Computed values

1. NH₂-functionalized (101) face of α-cristobalite SiO₂ (4.9 groups/nm²), band of the symmetric C-H stretch of CH3 bonded to Si (3 modes per cell) at the reacting site after the step N-H* + SiMe3(NMe2) → N-SiMe3* + HNMe2, lateral cell size 1.6 nm²: DFT-PBEsol (remark: such values missed their lab check in r2SCAN+rVV10; one of several forms of this termination; the product may have lower forms) intensity-weighted harmonic frequency ΣI_iω_i/ΣI_i 2944 cm⁻¹
2. monoclinic HfO₂ (P2₁/c), Ti_Hf–Hᵢ, charge +1, C1 symmetry, local vibrational mode: the highest of 2, mainly a stretch of O-H: DFT-r2SCAN kinetic energy distribution (KED) fraction for the H atom in the defect 0.94, fractional contribution to the kinetic energy of the mode from one oxygen atom located 0.97 Å from the defect hydrogen 0.06
3. gas-phase dissociative electron attachment e⁻ + SiF3(hfac) → SiF3 + hfac⁻, hfac: hexafluoroacetylacetonato: ωB97M-V//ωB97X-D3(BJ) (remark: not checked against measurements) thermodynamic threshold energy at 0 K 0.71 eV
4. amorphous InGaZnO₄ generated with a cooling rate of 270 K/ps, Ga atom (bonded to 4 O; 3.62 Å from the defect) at an O vacancy holding two H (charge 0; as two H on metals; the missing O was bonded to 2 In and 1 Ga; nearest metals Ga at 1.8 Å, In at 2.3 Å, Zn at 2.8 Å, In at 2.9 Å and Zn at 3.5 Å): HSE06 on r2SCAN geometries (remark: such values missed their lab check; a learned potential made the glass; includes a lasting rearrangement of the glass; the sign means little, as η is near 1) gallium-71 quadrupolar coupling C_Q 8.9 MHz